Simulation summary

product complex of the gas-phase ligand exchange Ir(acac)(CO)2 + AlH3 → IrH(CO)2 + AlH2(acac), singlet; acac: acetylacetonate by ωB97X-D3(BJ) → Al-O internuclear distance for the bond formed in going from reactants to products 1.82 angstrom, Al-O MBO (bond formed on reaction) 0.73
the gas-phase reaction Al(CH3CH(CH3)O)(CH3)2 + Si(OOH)(OSiH3)3 → Al(OOSi(OSiH3)3)(CH3)2 + CH3CH(CH3)OH, second reactant: a molecular model of a hydroperoxide; surface modeled: silica by ωB97X-D3(BJ) → length of the reacting Al–O bond in the first reactant 1.70 angstrom, Mayer bond index for the Al-O bond that reacts in the first reactant 1.14, q_Hirshfeld(Al) in the first reactant 0.61 e, r(H-O) for the reacting bond of reactant 2 0.97 angstrom, MBO of the reacting H–O bond in reactant 2 0.96